Calculated properties

r2SCAN-D4/SMD//B3LYP-D4 with no outer waters predicts that Cu(H2O)4+ + C3H6NO2- = Cu(C3H6NO2)(H2O) + 3 H2O (in aqueous solution) (ligand, in any protonation state: L-alaninate) (remark: the same calculation in ωB97M-V/SMD missed its lab check; the method's mean absolute error on like measurements is 8.8 log units) has a log10 of the binding constant at 25 °C of 13.7.